1. Cd4Se3Te (P3m1), +1.5% uniaxial strain along [0001]: bond-order (force field) strain energy per atom 1.259 meV/atom, σ (uniaxial, tension positive) 0.905 GPa
2. hexagonal graphite (C), +0.5% (0001) biaxial strain: LDA strain energy per atom 1.568 meV/atom, mean in-plane stress (negative in compression) 6.432 GPa
3. Fe3NiSi (P213), +3.6% biaxial strain in the (001) plane: SevenNet-l3i5 (machine-learned potential) strain energy per atom 19.87 meV/atom, mean in-plane stress (negative in compression) 7.587 GPa
4. monoclinic AuAgTe4 (P2/c, No. 13), biaxially strained by -4.5% in the (100) plane, cell otherwise fixed: PET-MAD-S 1.6 (machine-learned potential) strain energy per atom 58.77 meV/atom, mean in-plane stress (negative in compression) -1.547 GPa
5. rhombohedral MgZnO2 (R3m, No. 160), +1.2% (0001) biaxial strain: r²SCAN+D3(BJ)-ATM strain energy per atom 2.796 meV/atom, mean in-plane stress (negative in compression) 3.151 GPa
6. tetragonal Cd3SeTe2 (I-4m2, No. 119), -3.6% strain along [100], no Poisson relaxation: PBEsol (remark: doubtful) strain energy per atom 10.05 meV/atom
7. trigonal Hg2ZnS2Se (P3m1, No. 156), -3% strain along [1-100], no Poisson relaxation: PET-OMat-S (machine-learned potential) strain energy per atom 5.657 meV/atom, σ (uniaxial, tension positive) -2.355 GPa
8. tetragonal SnSi11 (P-4m2, No. 115), +3% (001) biaxial strain: r2SCAN strain energy per atom 19.10 meV/atom, mean in-plane stress (negative in compression) 4.649 GPa
9. rhombohedral Li2TaNbO6 (R3, No. 146), -2% (0001) biaxial strain: SevenNet-0 (machine-learned potential) strain energy per atom 5.381 meV/atom, mean in-plane stress (negative in compression) -4.058 GPa
10. InGaPAs (P-4m2), +1.5% biaxial strain in the (001) plane: LDA strain energy per atom 3.379 meV/atom, mean in-plane stress (negative in compression) 1.511 GPa
11. monoclinic BaSrTi2O6 (Pm, No. 6), uniaxial strain ∥ [010]: +2.25%: PET-OMAD-S (machine-learned potential) (remark: doubtful: the cells may differ in a second way, such as a distortion that only some of them made, so their differences needn't come from the stated change) strain energy per atom 4.712 meV/atom, σ (uniaxial, tension positive) 5.025 GPa
12. orthorhombic Ta2O5 (Cmmm, No. 65), uniaxial strain ∥ [001]: +4.5%: PET-OMat-S+D3(BJ) (machine-learned potential) strain energy per atom 54.55 meV/atom, σ (uniaxial, tension positive) 25.96 GPa